{"compound": "orthorhombic CaSi", "space_group": "Cmcm, orthorhombic", "system": "Ca–Si vacancy pair", "method": "RPBE", "remark": "the same calculation in r2SCAN missed its lab check on diffusion in compounds; uses lower magnetic states in which it wasn't relaxed", "effective formation energy at 300 °C and exact stoichiometry [eV]": 1.88}